[r2SCAN meta-GGA] zinc-blende gallium arsenide [No. 216], pair made of a tin-for-gallium substitution and a zinc-for-gallium substitution, charge state 0 (remark: such values missed their lab check, which had only other elements; one k-point can split like atoms by about 0.3 eV): mean initial-state Ga 2p binding energy shift of 2 atoms at 4.5 Å from the defect centre, relative to the pristine crystal = -0.09 eV, mean initial-state Ga 2p binding energy shift of 4 atoms at 5.3 Å from the defect centre, relative to the pristine crystal = -0.12 eV, Ga 2p binding energy shift relative to defect-free bulk in the initial-state approximation (single atom 6.0 Å from the defect centre) = -0.14 eV
[r2SCAN meta-GGA] beta-gallium oxide [No. 12], pair made of a titanium-for-gallium substitution and interstitial oxygen, charge state -1, at the Ga site coordinated by 6 O at 1.94–2.07 Å (remark: such values missed their lab check, which had only other elements): mean initial-state Ga 2p binding energy shift of 2 atoms at 2.3 Å from the defect centre, relative to the pristine crystal = -0.85 eV, Ga 2p binding energy shift relative to defect-free bulk in the initial-state approximation (single atom 2.8 Å from the defect centre) = -0.21 eV, Ga 2p binding energy shift relative to defect-free bulk in the initial-state approximation (single atom 3.5 Å from the defect centre) = -0.60 eV, Ga 2p binding energy shift relative to defect-free bulk in the initial-state approximation (single atom 3.9 Å from the defect centre) = -0.29 eV